Computed values

## Al3Ga3Zr2 in I-4m2, (001) biaxial strain, ε = +0.8%
DFT (PBEsol) results
volume: 17 Å³ per atom

## AlGaAs2 in P3m1
PET-OMat-S (machine-learned potential) results
volume: 24 Å³ per atom